Ca2FePbO6 [I4/m, No. 87], keeping the Sr2FePbO6 lattice; r²SCAN-L; net spin moment 0.3 Bohr magnetons per atom
FeNi9Cu2 [P4/mmm, No. 123], +1.2% strain applied along the [001] axis; PET-OMat-S (machine-learned potential); V/N 11 Å^3/atom
TiSn3S7Se [R3m, No. 160], +2% strain applied along the [0001] axis; GW (G0W0 from HSE06) (remark: doubtful: the k-points may have missed a band edge, or a crossing of bands); calculated E_gap 1.6 eV
hexagonal WC, -1.2% strain applied along the [1-100] axis; PET-MAD-S 1.6 (machine-learned potential); E(ε) − E(0) 2.488 meV/atom; uniaxial stress (+ tensile, − compressive) -6.267 GPa
WRh2Al3 [P4/mmm, No. 123]; DFT-LDA; average DOS within approximately ±0.2 eV of the Fermi level 0.650 states/eV per atom
L12 TiPd3; AM05; average DOS within approximately ±0.2 eV of the Fermi level 0.612 states/eV per atom; average vF 1.958 10⁵ m/s
Sn3S3Se2Te [P3m1, No. 156], -0.8% (0001) biaxial strain; rev-vdW-DF2; V/N 25 Å^3/atom
PdPt3Se8 [R-3, No. 148], +1.6% (0001) biaxial strain; DFT (PBEsol); V/N 20 Å^3/atom
Li2SiWO6 [R3, No. 146]; DFT (PBEsol); compression modulus 103 GPa
HfPtS4 [P2/m, No. 10]; r²SCAN+rVV10; formation energy per atom -1.1 eV/atom
FeCo4Ni8 [C2/m, No. 12], at p = 8 GPa; PBEsol+DMFT; calculated E_gap 0.0 eV
InGa4Al2As7 [R3m]; r2SCAN meta-GGA; formation energy per atom -0.5 eV/atom
Ag2CdSnSe3Te [Ama2]; PET-OMat-S (machine-learned potential); V/N 31 Å^3/atom
TaCoSi [Pnma, No. 62]; DFT-LDA; V/N 13 Å^3/atom
Ba2YFe3O8 [P4/mmm, No. 123], -2.25% (100) biaxial strain; PBEsol+DMFT; calculated E_gap 1.2 eV
CaYCu2Sn2 [P-3m1, No. 164]; HSE06 hybrid DFT; lowest optical phonon frequency at Γ (imaginary shown as negative) -43.73 cm-1